Task: estimate the rev-vdW-DF2 result for *Al(CH<sub>3</sub>)<sub>3</sub>Cl → *Al(CH<sub>3</sub>)<sub>3</sub> + *Cl on Ni<sub>2</sub>Al<sub>3</sub>(10-11) (Al-terminated) (remark: this method missed its lab check; the saddle has no imaginary mode on a rigid slab; an earlier saddle may be higher).
Answer: forward activation barrier from the adsorbed reactant 0.14 eV

Task: estimate the rev-vdW-DF2 result for CCHCHCHCC* dissociation to CCCHCHCC* + H* at the (100) surface of rhodium (remark: this method missed its lab check).
Answer: forward activation barrier from the adsorbed reactant 0.51 eV

Q: What does r2SCAN+rVV10//rev-vdW-DF2 give for CF<sub>2</sub>C(O)CHC(CF<sub>3</sub>)O* dissociating to CF<sub>2</sub>C(O)CC(CF<sub>3</sub>)O* + H* on Al/Cu-terminated η2-CuAl(001) (b < c < a) (remark: the same calculation in rev-vdW-DF2 missed its lab check)?
A: The forward activation barrier from the adsorbed reactant is 1.84 eV.

Q: What does r2SCAN+rVV10//rev-vdW-DF2 give for the reaction Ru(C2H5)Cp(CO)2* → Ru(CH3CH)Cp(CO)2* + H* on Ru(10-15) precovered with 1.8 (Cp) per nm² (1.69 nm² cell) (remark: the same calculation in rev-vdW-DF2 missed its lab check on clean surfaces' barriers; the barrier may be far too high, as the path may not begin at the reactant's lowest pose)?
A: The forward activation barrier from the adsorbed reactant is 0.31 eV and the energy of the activated complex relative to the reactant in the gas phase is -3.24 eV.

Task: estimate the rev-vdW-DF2 result for surface decomposition of Ir(CH<sub>2</sub>CHCH)* to Ir* + CH<sub>2</sub>CHCH* over Ir(100) (remark: this method missed its lab check).
Answer: forward activation barrier from the adsorbed reactant 0.55 eV

Task: estimate the optB88-vdW//rev-vdW-DF2 result for the reaction Mo(CH2CHCH2)Cp(CO)2* → MoCp(CO)2* + CH2CHCH2* on Mo(110) precovered with 9.1 CO per nm² (1.75 nm² cell) (remark: the same calculation in rev-vdW-DF2 missed its lab check on clean surfaces' barriers; the barrier may be far too high, as the path may not begin at the reactant's lowest pose).
Answer: forward activation barrier from the adsorbed reactant 1.07 eV

Q: What does RPBE//rev-vdW-DF2 give for C-O bond scission in adsorbed CO to give C* + O* on Al/Ru-terminated RuAl(110)?
A: The forward activation barrier from the adsorbed reactant is 2.13 eV and the energy of the activated complex relative to the reactant in the gas phase is 0.23 eV.

Task: estimate the rev-vdW-DF2 result for the reaction Al(CH3)2Cl* → Al(CH3)Cl* + CH3* on Al-terminated θ-CuAl2(001) precovered with 3.8 (Cp) per nm² (1.83 nm² cell) (remark: this method missed its lab check on clean surfaces' barriers; the surface itself rearranges; an adsorbed state may be short-lived; the barrier may be far too high, as the path may not begin at the reactant's lowest pose; the layer rearranges into a higher form than its reference, and a lower one may exist; the search may have missed a lower arrangement of the layer).
Answer: forward activation barrier from the adsorbed reactant 1.56 eV

Task: estimate the r2SCAN+rVV10//rev-vdW-DF2 result for the reaction CHCH2NH2* → CCH2NH2* + H* on Co/Si-terminated CoSi2(110) (remark: the same calculation in rev-vdW-DF2 missed its lab check; a much lower path may exist).
Answer: forward activation barrier from the adsorbed reactant 1.51 eV

Task: estimate the RPBE//rev-vdW-DF2 result for Al(CH<sub>3</sub>)F* → AlF* + CH<sub>3</sub>* on Al-terminated NiAl(100).
Answer: forward activation barrier from the adsorbed reactant 0.59 eV

Q: What does optB88-vdW//rev-vdW-DF2 give for the reaction Ni(cyclo[C(CHCH3)CHCHCHCH])(EtCp)* → Ni(EtCp)* + cyclo[C(CHCH3)CHCHCHCH]* on Ni/Si-terminated NiSi(010) (axes b < a < c) (remark: the same calculation in rev-vdW-DF2 missed its lab check; an adsorbate's ring lies on the surface, and has nearly left its metal; the surface itself rearranges)?
A: The forward activation barrier from the adsorbed reactant is 0.38 eV.

Task: estimate the optB88-vdW//rev-vdW-DF2 result for the reaction Ti(N(CH3)2)4* → Ti(CH3NCH2)(N(CH3)2)3* + H* on Si-terminated C54-TiSi2(111) precovered with 5.5 I per nm² (1.82 nm² cell) (remark: the same calculation in rev-vdW-DF2 missed its lab check on clean surfaces' barriers; the barrier may be too high, as the path starts above the reactants' lowest state).
Answer: forward activation barrier from the adsorbed reactant 0.76 eV